Calculations on an O atom (bonded to 3 In at 2.05 to 2.15 Å) in amorphous InGaZnO4 with a low mass density of 4.75 g cm⁻³ (defect-free, quenched sample 6) with r2SCAN (remark: such values missed their lab check; a learned potential made the glass) yield an oxygen-17 quadrupolar coupling C_Q of 5.31 MHz and an asymmetry parameter η of the electric field gradient tensor of 0.60.